{"compound": "vacancy-ordered double perovskite Rb2TiCl6", "space_group": "Fm-3m", "system": "(111) surface, 5.9 Å film", "method": "HSEsol", "electron affinity [eV]": 4.2}
{"compound": "(010) K2AgTaS4 surface", "space_group": "Fddd", "system": "6.8 Å slab", "method": "PBE", "electron affinity [eV]": 2.6}
{"compound": "(11-20) Al2AsSb surface", "space_group": "R3m", "system": "8.4 Å slab", "method": "PBEsol", "electron affinity [eV]": 4.3}
{"compound": "(100) hafnium titanate surface", "space_group": "P-421m", "system": "7.0 Å slab", "method": "LDA", "electron affinity [eV]": 5.2}
{"compound": "(100) In3P2Sb surface", "space_group": "I-4m2", "system": "4.3 Å slab", "method": "HSE06", "electron affinity [eV]": 3.3}
{"compound": "zirconium nitride chloride", "system": "two-dimensional (2D) nanosheet", "method": "AM05", "electron affinity [eV]": 4.8}
{"compound": "Bi4Sb2Te9", "system": "neutral Bi-on-Sb antisite in a sheet, 30-atom supercell", "method": "PBEsol+D3(BJ)", "electron affinity [eV]": 4.5}
{"compound": "BiSbSeTe2", "system": "two-dimensional (2D) nanosheet", "method": "PBEsol", "electron affinity [eV]": 4.5}
{"compound": "GeSb2SeTe3", "system": "neutral Te-on-Se antisite in a sheet, 28-atom supercell", "method": "LDA", "remark": "doubtful", "electron affinity [eV]": 4.3}
{"compound": "(110) gamma-copper(I) bromide surface", "system": "7.9 Å slab", "method": "revPBE+U", "remark": "doubtful: the cells may differ in a second way, such as a distortion that only some of them made, so their differences needn't come from the stated change", "electron affinity [eV]": 4.0}
{"compound": "(010) AlBN2 surface", "space_group": "Cm", "system": "4.0 Å slab", "method": "PBEsol", "electron affinity [eV]": 3.8}
{"compound": "halite (sodium chloride)", "system": "(001) facet, 11.2 Å slab", "method": "SCAN", "electron affinity [eV]": 1.2, "measured": "NaCl (Fm-3m): electron affinity = 0.5 eV"}
{"compound": "(111) stannous fluoride surface", "space_group": "Fm-3m", "system": "16.7 Å slab", "method": "PBEsol", "electron affinity [eV]": 2.6}
{"compound": "antimony selenide", "space_group": "Pnma", "system": "two-dimensional (2D) nanosheet, N = 2 layers", "method": "HSE06", "electron affinity [eV]": 4.1, "measured": "Sb2Se3 (Pnma): electron affinity = 4.15 eV"}
{"compound": "(11-20) magnesium germanium nitride surface", "space_group": "R3m", "system": "4.8 Å slab", "method": "PBE", "electron affinity [eV]": 4.4}
{"compound": "bismuth sulfide", "space_group": "R-3m", "system": "two-dimensional (2D) nanosheet, N = 2 layers", "method": "rev-vdW-DF2", "electron affinity [eV]": 5.5}
{"compound": "wurtzite AlP", "space_group": "P63mc", "system": "(11-20) surface, 11.7 Å film", "method": "PBE", "electron affinity [eV]": 3.9}
{"compound": "(010) YScInN3 surface", "space_group": "Imm2", "system": "4.7 Å slab", "method": "r2SCAN+D3(BJ)-ATM", "electron affinity [eV]": 2.1}
{"compound": "(100) TaVO5 surface", "space_group": "Pmn21", "system": "9.4 Å slab", "method": "PBE", "electron affinity [eV]": 4.9}
{"compound": "InGaSeTe", "system": "neutral Te-on-Se antisite in a sheet, 36-atom supercell", "method": "PBE", "remark": "doubtful", "electron affinity [eV]": 4.2}
{"compound": "(10-10) wurtzite aluminum nitride surface", "space_group": "P63mc", "system": "10.8 Å slab", "method": "PBEsol", "electron affinity [eV]": 3.1, "measured": "AlN (P63mc): electron affinity = 1.9 eV"}
{"compound": "anhydrite II (calcium sulfate)", "system": "(100) facet, 7.0 Å slab", "method": "LDA", "electron affinity [eV]": 2.1}
{"compound": "SnGeNBr", "system": "two-dimensional (2D) nanosheet", "method": "SCAN", "electron affinity [eV]": 4.5}
{"compound": "(010) InGaAlAs3 surface", "space_group": "Imm2", "system": "10.4 Å slab", "method": "r2SCAN", "electron affinity [eV]": 4.1}
{"compound": "(001) tetragonal scheelite bismuth vanadate surface", "system": "8.7 Å slab", "method": "PBEsol", "electron affinity [eV]": 5.3}
{"compound": "zinc-blende GaAs", "space_group": "F-43m", "system": "(110) surface, 10.2 Å film", "method": "LDA", "electron affinity [eV]": 4.4, "measured": "electron affinity = 4.07 eV (single crystal, (110) face, photoelectric threshold minus gap)"}
{"compound": "boron nitride", "space_group": "Fmm2", "system": "two-dimensional (2D) nanosheet, N = 3 layers", "method": "LDA", "electron affinity [eV]": 2.3, "measured": "BN (cubic, F-43m): electron affinity = -0.3 eV"}
{"compound": "(11-20) gallium(III) sulfide surface", "space_group": "R-3c", "system": "6.2 Å slab", "method": "PW91", "electron affinity [eV]": 5.0}
{"compound": "ZrOSe", "space_group": "P4/nmm", "system": "(100) surface, 7.3 Å film", "method": "PBE", "electron affinity [eV]": 3.9}
{"compound": "ZnSiPAs", "space_group": "Cc", "system": "(010) surface, 3.9 Å film", "method": "PBEsol", "electron affinity [eV]": 4.4}
{"compound": "(110) chalcopyrite silver gallium telluride surface", "system": "8.9 Å slab", "method": "PBEsol", "electron affinity [eV]": 3.9}
{"compound": "(010) HfRuTiN3 surface", "space_group": "Imm2", "system": "8.3 Å slab", "method": "PBEsol", "electron affinity [eV]": 3.6}